Relaxed structures from a DFT study of these cases:
- a Ga vacancy with added H near the interface of SiO2 on the polar faces of GaN
- a Ga vacancy near the interface of SiO2 on the polar faces of GaN

They can include metastable forms and reference structures, such as a clean host or a free molecule. Learned potentials proposed many of the starting structures, and made any amorphous part.

A periodic cell (Ga78H7N75O73Si33, charge +1, net moment 1 μB), relaxed in r2SCAN:
266
Lattice="11.4786 0 0 -0.4415 11.4701 0 0.483 -0.349 25.1699" pbc="T T T"
N 2.291 8.842 0.427
N 8.448 7.195 0.509
N 4.582 11.107 0.59
N 9.37 4.176 0.696
N 6.237 4.874 0.737
N 3.209 5.727 0.705
N 0.107 6.474 0.706
N 5.4 8.005 0.677
N 1.874 0.454 0.841
N 0.996 3.463 0.843
N 10.699 9.556 0.817
N 7.712 10.347 0.844
N 10.304 1.185 0.9
N 7.186 1.924 0.89
N 4.097 2.718 0.959
Ga 1.868 7.057 1.247
Ga 10.245 7.729 1.236
Ga 4.059 9.342 1.197
Ga 3.705 0.877 1.329
Ga 8.001 5.423 1.251
Ga 4.984 6.194 1.349
Ga 7.185 8.542 1.31
Ga 1.018 10.083 1.304
Ga 6.745 0.111 1.36
Ga 8.967 2.425 1.427
Ga 2.749 3.99 1.423
Ga 11.11 4.735 1.351
Ga 0.553 1.697 1.491
Ga 5.867 3.181 1.515
Ga 9.449 10.885 1.478
N 1.885 7.039 3.239
N 10.244 7.77 3.235
N 4.076 9.311 3.206
N 6.738 0.122 3.326
N 3.664 0.882 3.317
N 11.131 4.719 3.317
N 8.042 5.484 3.252
N 4.968 6.242 3.296
N 7.171 8.529 3.282
N 1.008 10.063 3.272
N 0.571 1.67 3.416
N 8.939 2.432 3.387
N 5.853 3.186 3.434
N 2.749 3.968 3.361
N 9.412 10.841 3.408
Ga 3.199 5.759 3.924
Ga 0.111 6.516 3.891
Ga 8.503 7.246 3.896
Ga 5.379 8.031 3.887
Ga 2.334 8.81 3.916
Ga 10.734 9.535 3.934
Ga 7.625 10.327 3.926
Ga 4.531 11.075 3.939
Ga 1.901 0.368 3.954
Ga 10.278 1.166 4.015
Ga 7.176 1.896 3.997
Ga 4.066 2.667 3.987
Ga 0.983 3.467 3.986
Ga 9.361 4.233 3.954
Ga 6.295 4.99 3.963
N 1.884 0.367 5.914
N 7.162 1.909 5.941
N 4.06 2.678 5.942
N 0.976 3.452 5.923
N 9.35 4.243 5.917
N 6.283 4.992 5.929
N 3.208 5.741 5.883
N 0.118 6.515 5.878
N 8.502 7.262 5.883
N 5.391 8.007 5.888
N 2.341 8.816 5.877
N 10.736 9.549 5.899
N 7.626 10.33 5.904
N 4.544 11.081 5.901
N 10.272 1.154 5.971
Ga 7.166 8.54 6.363
Ga 3.644 0.873 6.547
Ga 8.925 2.445 6.529
Ga 5.836 3.197 6.545
Ga 2.731 3.97 6.546
Ga 11.133 4.725 6.522
Ga 1.904 7.033 6.492
Ga 10.267 7.784 6.519
Ga 9.409 10.812 6.534
Ga 6.737 0.126 6.555
Ga 0.587 1.659 6.556
Ga 8.03 5.502 6.577
Ga 4.947 6.231 6.579
Ga 4.101 9.307 6.576
Ga 1.014 10.066 6.572
N 1.987 7.019 8.426
N 6.764 0.144 8.525
N 3.639 0.89 8.502
N 0.602 1.658 8.52
N 8.907 2.452 8.463
N 5.823 3.225 8.495
N 2.703 3.995 8.487
N 11.113 4.717 8.473
N 10.25 7.79 8.488
N 7.052 8.614 8.452
N 4.117 9.363 8.495
N 9.427 10.794 8.497
N 7.948 5.531 8.556
N 1.015 10.062 8.555
N 5.994 8.127 8.852
Ga 10.272 1.18 9.014
Ga 0.204 6.503 8.994
Ga 7.146 1.968 9.136
Ga 4.028 2.707 9.053
Ga 9.339 4.213 9.124
Ga 3.336 5.745 9.121
Ga 2.4 8.78 9.129
Ga 4.541 11.107 9.126
Ga 1.908 0.376 9.219
Ga 0.963 3.457 9.18
Ga 6.106 5.038 9.196
Ga 10.756 9.536 9.224
Ga 7.696 10.471 9.236
Ga 8.613 7.172 9.27
H 5.569 7.937 10.569
N 10.225 1.18 10.893
N 3.974 2.753 10.939
N 0.227 6.525 10.857
N 7.118 1.956 11.085
N 9.343 4.216 11.061
N 3.273 5.778 11.06
N 2.385 8.797 11.081
N 7.733 10.36 11.15
N 4.535 11.15 11.116
N 0.892 3.435 11.207
N 6.185 4.97 11.241
N 8.501 7.284 11.188
N 1.922 0.402 11.285
N 10.787 9.482 11.262
Ga 4.111 9.36 11.534
Ga 11.1 4.849 11.602
N 5.483 8.048 11.597
Ga 6.78 0.17 11.736
Ga 3.739 1.048 11.745
Ga 0.432 1.575 11.702
Ga 8.916 2.419 11.667
Ga 5.703 3.118 11.717
Ga 1.919 6.995 11.749
Ga 10.37 7.594 11.707
Ga 9.548 10.912 11.715
Ga 2.719 4.009 11.767
Ga 7.989 5.438 11.764
Ga 1.103 10.028 11.916
Ga 7.314 8.634 12.015
Ga 4.891 6.208 12.092
O 10.615 6.071 13.047
O 10.941 0.332 13.2
O 4.881 2.042 13.2
H 2.752 4.03 13.294
H 1.735 6.872 13.26
O 8.928 2.007 13.428
O 8.167 5.34 13.549
O 6.201 11.25 13.459
O 1.481 9.747 13.655
O 7.535 8.964 13.778
O 4.799 6.245 13.899
Si 9.589 5.602 14.246
Si 9.817 0.961 14.273
Si 7.097 10.374 14.469
Si 4.952 2.437 14.809
O 8.485 11.186 14.81
O 6.071 3.63 14.866
O 10.134 4.265 14.944
O 3.197 8.075 14.875
Si 2.395 9.482 14.946
O 3.546 10.639 14.959
Si 3.915 6.658 15.188
O 3.501 2.949 15.303
O 9.615 6.843 15.279
O 2.763 5.517 15.407
O 10.591 1.713 15.467
O 5.411 1.205 15.737
O 0.972 3.526 15.7
O 6.097 10.251 15.748
Si 10.884 3.237 15.944
Si 2.484 4.025 15.967
O 7.365 5.846 16.025
Si 4.723 11.088 15.992
Si 6.771 4.319 16.164
O 1.538 9.534 16.299
Si 8.511 6.948 16.449
O 4.765 6.809 16.594
O 7.895 3.3 16.71
O 8.178 8.524 16.672
O 10.502 9.857 16.856
O 5.606 4.449 17.288
O 10.336 3.378 17.475
Si 0.495 9.574 17.51
Si 9.026 9.644 17.502
O 4.203 10.817 17.495
O 2.644 4.049 17.551
O 8.121 10.971 17.689
Si 5.261 5.927 17.887
O 9.11 6.46 17.87
Si 8.809 3.205 18.057
O 0.52 8.149 18.3
O 0.913 10.777 18.531
O 6.599 6.421 18.703
O 8.572 1.816 18.828
Si 2.74 4.839 18.944
Si 4.871 -0.179 19.03
Si 8.01 0.311 18.997
O 4.06 5.787 18.95
O 9.378 9.183 19.02
O 6.418 0.264 19.136
O 8.345 4.357 19.106
Si 8.134 5.966 19.073
O 1.45 5.784 19.19
O 3.991 1.16 19.299
Si 0.993 7.283 19.591
O 2.879 3.649 20.005
O 4.025 10.038 20.004
Si 1.191 -0.156 20.062
O 2.275 8.027 20.235
O 1.636 1.383 20.289
Si 3.112 2.087 20.307
O 8.144 11.071 20.345
Si 9.428 10.095 20.368
O 8.603 6.62 20.465
O 10.692 11.091 20.486
O 11.238 7.126 20.654
Si 2.87 9.361 20.933
O 1.676 10.445 21.056
Si 9.778 7.359 21.301
O 9.481 8.943 21.489
O 3.941 2.179 21.69
O 5.354 0.027 22.315
O 3.245 8.922 22.463
Si 4.83 1.457 22.805
O 9.671 6.741 22.826
O 5.732 8.941 23.39
O 4.916 4.453 23.497
O 11.062 4.563 23.536
O 2.319 5.024 23.549
O 1.116 7.63 23.497
O 6.043 2.218 23.58
O 9.761 2.208 23.617
O 8.361 4.406 23.63
O 6.971 6.543 23.646
O 1.117 1.18 23.723
O 7.783 -0.263 23.806
O 4.271 6.894 23.79
O 8.313 8.617 23.834
Si 2.28 8.688 23.763
O 9.91 10.635 23.827
Ga 5.597 10.68 23.757
Ga 0.754 5.882 23.906
Si 8.526 7.03 23.932
O 1.623 10.181 23.869
O 3.704 0.996 23.954
Si 9.786 3.749 24.037
Ga 6.6 3.988 23.95
Ga 10.851 0.879 24.088
Si 3.769 5.365 24.073
Si 5.732 7.541 24.07
Si 2.303 0.26 24.247
Si 8.442 10.152 24.238
H 7.641 1.55 25.033
H 1.486 3.06 24.988
H 11.129 9.329 24.97
H 4.667 2.398 25.114

A periodic cell (Ga78H7N75O73Si33, charge +2), relaxed in r2SCAN:
266
Lattice="11.4786 0 0 -0.4415 11.4701 0 0.483 -0.349 25.1699" pbc="T T T"
N 2.29 8.842 0.421
N 8.449 7.192 0.512
N 4.58 11.108 0.582
N 9.373 4.174 0.693
N 6.237 4.873 0.733
N 3.208 5.726 0.699
N 0.108 6.472 0.697
N 5.401 8.005 0.676
N 1.874 0.455 0.836
N 0.997 3.463 0.837
N 10.701 9.554 0.812
N 10.306 1.186 0.895
N 7.188 1.927 0.885
N 7.714 10.345 0.852
N 4.097 2.719 0.953
Ga 8.002 5.416 1.234
Ga 1.868 7.057 1.232
Ga 10.25 7.727 1.219
Ga 4.055 9.345 1.176
Ga 6.742 0.115 1.339
Ga 3.704 0.878 1.314
Ga 11.112 4.735 1.34
Ga 4.982 6.189 1.332
Ga 7.186 8.54 1.299
Ga 1.02 10.084 1.293
Ga 8.969 2.424 1.418
Ga 2.748 3.99 1.412
Ga 0.555 1.698 1.482
Ga 5.865 3.18 1.505
Ga 9.457 10.887 1.465
N 8.043 5.477 3.245
N 1.886 7.04 3.233
N 10.251 7.772 3.229
N 4.067 9.319 3.195
N 6.733 0.13 3.317
N 3.662 0.886 3.311
N 11.132 4.72 3.313
N 4.965 6.237 3.288
N 7.171 8.53 3.302
N 1.005 10.066 3.267
N 0.572 1.673 3.412
N 8.94 2.431 3.385
N 5.851 3.187 3.43
N 2.749 3.968 3.355
N 9.418 10.845 3.403
Ga 5.353 8.031 3.842
Ga 1.901 0.37 3.945
Ga 9.366 4.229 3.946
Ga 6.296 4.989 3.947
Ga 3.193 5.757 3.911
Ga 0.116 6.514 3.882
Ga 8.521 7.23 3.86
Ga 2.326 8.812 3.905
Ga 10.736 9.537 3.926
Ga 7.63 10.353 3.885
Ga 4.527 11.081 3.925
Ga 10.282 1.17 4.006
Ga 7.176 1.902 3.988
Ga 4.064 2.669 3.977
Ga 0.984 3.468 3.978
N 1.884 0.368 5.911
N 7.162 1.911 5.938
N 4.06 2.682 5.939
N 0.977 3.454 5.92
N 9.353 4.243 5.915
N 6.287 4.993 5.921
N 3.206 5.744 5.877
N 0.118 6.517 5.877
N 8.509 7.254 5.881
N 5.374 8.011 5.876
N 2.335 8.819 5.871
N 10.734 9.549 5.898
N 7.625 10.338 5.902
N 4.541 11.087 5.893
N 10.272 1.154 5.969
Ga 7.162 8.538 6.122
Ga 6.727 0.133 6.545
Ga 3.641 0.879 6.542
Ga 0.59 1.662 6.548
Ga 8.927 2.444 6.522
Ga 5.834 3.199 6.536
Ga 2.731 3.972 6.54
Ga 11.136 4.725 6.519
Ga 4.945 6.224 6.547
Ga 1.903 7.037 6.487
Ga 10.276 7.787 6.518
Ga 9.415 10.814 6.526
Ga 8.031 5.492 6.574
Ga 4.085 9.323 6.567
Ga 1.012 10.07 6.571
N 1.992 7.027 8.425
N 6.752 0.157 8.521
N 3.639 0.899 8.501
N 0.614 1.666 8.516
N 8.908 2.445 8.462
N 5.82 3.24 8.492
N 2.71 4.006 8.487
N 11.12 4.718 8.473
N 10.264 7.79 8.49
N 4.095 9.377 8.483
N 9.435 10.799 8.494
N 7.959 5.519 8.556
N 6.96 8.551 8.587
N 1.006 10.068 8.559
N 5.955 8.129 8.926
Ga 10.296 1.198 9.015
Ga 0.222 6.5 8.999
Ga 7.139 1.994 9.139
Ga 4.027 2.712 9.057
Ga 9.356 4.195 9.128
Ga 3.315 5.751 9.135
Ga 2.393 8.791 9.133
Ga 4.526 11.11 9.134
Ga 1.91 0.38 9.224
Ga 0.971 3.462 9.185
Ga 6.122 5.034 9.213
Ga 10.759 9.534 9.241
Ga 8.706 7.089 9.311
Ga 7.734 10.638 9.28
H 5.493 7.879 10.618
N 10.227 1.176 10.893
N 3.976 2.757 10.941
N 0.229 6.526 10.862
N 7.118 1.959 11.086
N 9.348 4.214 11.064
N 3.279 5.783 11.069
N 2.386 8.799 11.085
N 4.531 11.153 11.121
N 0.895 3.436 11.212
N 8.512 7.276 11.2
N 7.734 10.367 11.151
N 1.923 0.405 11.288
N 6.188 4.973 11.253
N 10.787 9.48 11.275
Ga 11.105 4.85 11.614
N 5.472 8.048 11.631
Ga 4.098 9.374 11.575
Ga 0.434 1.577 11.716
Ga 8.92 2.417 11.674
Ga 5.701 3.117 11.733
Ga 10.384 7.593 11.744
Ga 9.562 10.914 11.739
Ga 6.767 0.182 11.755
Ga 3.736 1.055 11.757
Ga 2.72 4.008 11.776
Ga 7.993 5.427 11.785
Ga 1.921 7 11.759
Ga 1.106 10.033 11.927
Ga 7.315 8.628 12.015
Ga 4.886 6.19 12.131
O 10.616 6.075 13.055
O 10.95 0.344 13.206
O 4.89 2.037 13.201
H 2.768 4.039 13.301
H 1.737 6.866 13.269
O 8.918 1.993 13.429
O 6.194 11.214 13.459
O 8.176 5.33 13.563
O 1.491 9.742 13.657
O 7.553 8.953 13.77
O 4.808 6.236 13.927
Si 9.815 0.961 14.285
Si 9.597 5.597 14.264
Si 7.103 10.355 14.477
Si 4.961 2.432 14.819
O 8.49 11.173 14.799
O 6.077 3.626 14.867
O 10.154 4.256 14.937
O 3.191 8.064 14.877
Si 2.399 9.477 14.956
O 3.558 10.627 14.954
Si 3.91 6.651 15.212
O 3.507 2.941 15.302
O 9.622 6.837 15.293
O 2.761 5.505 15.41
O 10.584 1.71 15.476
O 5.425 1.193 15.73
O 0.98 3.507 15.707
O 6.102 10.235 15.751
Si 10.892 3.232 15.956
Si 2.489 4.013 15.978
O 7.366 5.848 16.026
Si 4.729 11.078 15.996
Si 6.773 4.32 16.17
O 1.539 9.541 16.302
Si 8.511 6.946 16.46
O 4.756 6.809 16.614
O 7.901 3.303 16.712
O 8.181 8.524 16.67
O 10.502 9.856 16.855
O 5.605 4.448 17.289
O 10.339 3.382 17.481
Si 0.494 9.576 17.515
Si 9.028 9.643 17.507
O 4.202 10.817 17.495
O 2.656 4.042 17.559
O 8.12 10.969 17.689
Si 5.26 5.922 17.903
O 9.108 6.459 17.879
Si 8.811 3.204 18.063
O 0.523 8.15 18.3
O 0.908 10.78 18.534
O 6.6 6.416 18.712
O 8.577 1.812 18.827
Si 4.869 -0.175 19.031
Si 8.009 0.31 18.998
Si 2.737 4.834 18.952
O 4.062 5.776 18.967
O 9.38 9.181 19.024
O 6.416 0.269 19.132
O 8.345 4.353 19.113
Si 8.135 5.962 19.084
O 1.448 5.783 19.183
O 3.987 1.161 19.301
Si 0.994 7.282 19.589
O 2.863 3.646 20.015
O 4.024 10.04 20.003
Si 1.187 -0.159 20.067
O 2.28 8.02 20.235
O 1.634 1.378 20.301
Si 3.106 2.086 20.311
O 8.139 11.067 20.346
Si 9.424 10.094 20.372
O 8.605 6.614 20.475
O 10.687 11.09 20.495
O 11.242 7.129 20.656
Si 2.87 9.358 20.928
O 1.671 10.435 21.057
Si 9.782 7.36 21.301
O 9.476 8.942 21.494
O 3.94 2.183 21.692
O 5.362 0.033 22.302
O 3.247 8.925 22.462
Si 4.832 1.458 22.799
O 9.681 6.742 22.831
O 5.737 8.94 23.387
O 4.918 4.452 23.492
O 11.067 4.553 23.533
O 2.319 5.023 23.542
O 1.112 7.63 23.495
O 6.044 2.216 23.583
O 9.752 2.203 23.619
O 8.364 4.413 23.634
O 6.972 6.539 23.644
O 1.119 1.184 23.722
Ga 5.598 10.68 23.739
O 7.783 -0.263 23.819
O 4.273 6.894 23.789
O 8.31 8.611 23.846
Si 2.276 8.689 23.753
O 9.912 10.63 23.835
Ga 6.602 3.986 23.937
Ga 0.753 5.88 23.889
Si 8.528 7.024 23.927
O 1.615 10.18 23.869
O 3.709 0.986 23.95
Si 9.788 3.745 24.03
Ga 10.852 0.878 24.076
Si 3.77 5.365 24.062
Si 5.734 7.539 24.062
Si 2.303 0.26 24.239
Si 8.443 10.148 24.239
H 7.644 1.557 25.027
H 1.486 3.059 24.982
H 11.131 9.329 24.964
H 4.67 2.401 25.108

A periodic cell (Ga78H7N75O73Si33, charge +3, net moment 1 μB), relaxed in r2SCAN:
266
Lattice="11.4786 0 0 -0.4415 11.4701 0 0.483 -0.349 25.1699" pbc="T T T"
N 2.285 8.847 0.411
N 8.451 7.193 0.508
N 4.581 11.116 0.57
N 9.378 4.172 0.688
N 6.238 4.875 0.734
N 3.206 5.73 0.698
N 0.105 6.473 0.687
N 5.402 8.007 0.678
N 1.873 0.458 0.832
N 0.994 3.464 0.831
N 10.701 9.556 0.807
N 10.307 1.19 0.889
N 7.192 1.93 0.878
N 4.096 2.722 0.944
N 7.716 10.351 0.852
Ga 4.048 9.357 1.147
Ga 8.008 5.414 1.211
Ga 1.862 7.064 1.21
Ga 10.253 7.73 1.205
Ga 6.74 0.119 1.322
Ga 3.702 0.881 1.299
Ga 11.113 4.738 1.33
Ga 4.981 6.189 1.318
Ga 7.194 8.545 1.277
Ga 1.018 10.09 1.283
Ga 8.971 2.425 1.411
Ga 2.745 3.988 1.393
Ga 0.554 1.701 1.475
Ga 5.865 3.175 1.488
Ga 9.462 10.893 1.454
N 8.055 5.475 3.23
N 1.876 7.051 3.221
N 10.254 7.777 3.223
N 4.052 9.339 3.171
N 6.729 0.137 3.309
N 3.658 0.895 3.306
N 2.745 3.965 3.345
N 11.134 4.723 3.312
N 4.962 6.24 3.299
N 7.18 8.538 3.304
N 1.002 10.073 3.263
N 0.571 1.677 3.41
N 8.94 2.432 3.384
N 5.849 3.182 3.42
N 9.423 10.852 3.397
Ga 8.533 7.223 3.838
Ga 5.346 8.065 3.766
Ga 1.9 0.375 3.939
Ga 9.372 4.227 3.942
Ga 6.318 4.974 3.898
Ga 3.162 5.757 3.862
Ga 0.112 6.518 3.876
Ga 2.32 8.821 3.894
Ga 10.736 9.542 3.921
Ga 7.636 10.376 3.862
Ga 4.523 11.094 3.914
Ga 10.284 1.174 4.003
Ga 7.177 1.904 3.984
Ga 4.062 2.672 3.97
Ga 0.981 3.468 3.973
N 5.369 8.059 5.818
N 1.884 0.372 5.912
N 7.159 1.918 5.941
N 4.062 2.692 5.941
N 0.98 3.458 5.922
N 9.352 4.245 5.919
N 6.301 4.99 5.907
N 3.183 5.746 5.861
N 0.114 6.519 5.879
N 8.509 7.249 5.874
N 2.331 8.821 5.869
N 10.731 9.551 5.897
N 7.625 10.35 5.897
N 4.538 11.098 5.888
N 10.272 1.157 5.97
Ga 7.173 8.547 6.007
Ga 4.951 6.257 6.215
Ga 6.724 0.137 6.544
Ga 3.638 0.886 6.545
Ga 0.588 1.663 6.548
Ga 8.927 2.444 6.524
Ga 5.832 3.201 6.538
Ga 2.73 3.97 6.54
Ga 11.137 4.726 6.519
Ga 1.891 7.048 6.485
Ga 10.272 7.792 6.517
Ga 9.416 10.816 6.529
Ga 8.039 5.496 6.578
Ga 4.071 9.344 6.56
Ga 1.007 10.076 6.57
N 1.977 7.029 8.429
N 6.752 0.151 8.521
N 3.64 0.907 8.506
N 0.611 1.66 8.517
N 8.909 2.441 8.467
N 5.822 3.242 8.502
N 2.708 3.998 8.493
N 11.128 4.716 8.478
N 10.254 7.791 8.493
N 4.089 9.387 8.479
N 9.43 10.791 8.497
N 7.975 5.512 8.569
N 1.007 10.067 8.562
N 5.942 8.07 8.706
N 6.969 8.558 8.737
Ga 10.292 1.183 9.021
Ga 0.193 6.506 9.01
Ga 7.149 1.97 9.15
Ga 4.031 2.709 9.083
Ga 9.378 4.18 9.143
Ga 2.392 8.796 9.145
Ga 4.526 11.114 9.141
Ga 1.911 0.379 9.233
Ga 0.955 3.441 9.202
Ga 3.141 5.714 9.232
Ga 10.757 9.536 9.249
Ga 6.254 4.926 9.333
Ga 8.707 7.09 9.334
Ga 7.727 10.611 9.285
H 5.479 7.863 10.586
N 10.23 1.167 10.898
N 0.236 6.522 10.873
N 3.985 2.754 10.965
N 7.122 1.949 11.095
N 9.357 4.206 11.076
N 3.271 5.769 11.12
N 2.39 8.791 11.093
N 4.535 11.146 11.126
N 0.899 3.426 11.225
N 8.519 7.264 11.22
N 7.738 10.358 11.161
N 1.926 0.402 11.293
N 6.211 4.948 11.309
N 10.791 9.475 11.283
Ga 11.112 4.844 11.635
N 5.476 8.031 11.594
Ga 4.103 9.369 11.583
Ga 0.43 1.561 11.743
Ga 8.926 2.406 11.687
Ga 6.775 0.17 11.769
Ga 3.739 1.042 11.774
Ga 5.708 3.087 11.788
Ga 2.717 3.977 11.82
Ga 8.023 5.421 11.831
Ga 1.911 7.011 11.799
Ga 10.391 7.591 11.766
Ga 9.562 10.908 11.75
Ga 1.109 10.033 11.937
Ga 7.316 8.621 12.017
Ga 4.9 6.192 12.151
O 10.621 6.072 13.066
O 10.964 0.35 13.209
O 4.896 2.021 13.222
H 2.763 4.014 13.342
H 1.724 6.865 13.304
O 8.917 1.978 13.437
O 6.186 11.186 13.464
O 8.197 5.308 13.599
O 1.506 9.736 13.658
O 7.533 8.922 13.775
O 4.816 6.242 13.937
Si 9.819 0.95 14.296
Si 9.62 5.587 14.294
Si 7.102 10.331 14.486
Si 4.975 2.424 14.846
O 8.501 11.144 14.775
O 6.087 3.622 14.874
O 10.191 4.242 14.941
O 3.187 8.054 14.883
Si 2.407 9.475 14.967
O 3.572 10.619 14.957
Si 3.909 6.645 15.227
O 3.521 2.929 15.32
O 9.641 6.83 15.313
O 2.768 5.488 15.402
O 10.581 1.695 15.491
O 5.448 1.182 15.742
O 0.998 3.473 15.72
O 6.109 10.222 15.763
Si 10.908 3.214 15.973
Si 2.499 4.001 15.992
O 7.372 5.853 16.032
Si 4.737 11.068 16.009
Si 6.784 4.324 16.179
O 1.541 9.549 16.306
Si 8.519 6.948 16.474
O 4.753 6.803 16.625
O 7.916 3.311 16.715
O 8.19 8.527 16.669
O 10.505 9.863 16.855
O 5.612 4.447 17.293
O 10.351 3.376 17.492
Si 0.495 9.583 17.519
Si 9.033 9.647 17.51
O 4.2 10.814 17.502
O 2.666 4.048 17.569
O 8.121 10.971 17.688
Si 5.264 5.917 17.916
O 9.113 6.463 17.893
Si 8.82 3.204 18.072
O 0.525 8.155 18.3
O 0.906 10.786 18.539
O 6.604 6.413 18.72
O 8.581 1.812 18.831
Si 4.87 -0.17 19.037
Si 8.009 0.312 18.999
Si 2.74 4.84 18.964
O 4.069 5.774 18.982
O 9.386 9.184 19.027
O 6.416 0.276 19.129
O 8.353 4.353 19.122
Si 8.138 5.961 19.094
O 1.45 5.789 19.183
O 3.985 1.166 19.306
Si 0.997 7.288 19.588
O 2.854 3.651 20.025
O 4.028 10.046 20.009
Si 1.184 -0.155 20.072
O 2.283 8.023 20.236
O 1.631 1.381 20.309
Si 3.102 2.09 20.314
O 8.135 11.066 20.347
Si 9.423 10.097 20.375
O 8.606 6.614 20.486
O 10.685 11.093 20.504
O 11.246 7.137 20.658
Si 2.87 9.364 20.925
O 1.67 10.438 21.061
Si 9.786 7.366 21.3
O 9.472 8.945 21.499
O 3.936 2.192 21.697
O 5.37 0.043 22.287
O 3.247 8.933 22.464
Si 4.833 1.462 22.793
O 9.692 6.747 22.834
O 5.738 8.944 23.391
O 4.917 4.451 23.494
O 11.071 4.545 23.526
O 2.317 5.027 23.543
O 1.104 7.634 23.49
O 6.044 2.217 23.587
O 9.741 2.199 23.617
O 8.366 4.42 23.642
O 6.974 6.539 23.642
O 1.12 1.196 23.722
Si 2.265 8.696 23.741
Ga 5.602 10.687 23.719
O 7.787 -0.259 23.821
O 4.276 6.895 23.789
O 9.917 10.629 23.837
O 3.715 0.976 23.947
Ga 6.603 3.986 23.924
Ga 0.746 5.882 23.869
Si 8.531 7.023 23.919
O 8.306 8.611 23.854
O 1.598 10.184 23.869
Si 9.79 3.743 24.022
Ga 10.854 0.881 24.062
Si 3.769 5.368 24.055
Si 5.737 7.54 24.055
Si 2.302 0.263 24.23
Si 8.446 10.15 24.233
H 7.651 1.56 25.02
H 1.479 3.058 24.975
H 11.132 9.333 24.959
H 4.672 2.402 25.098
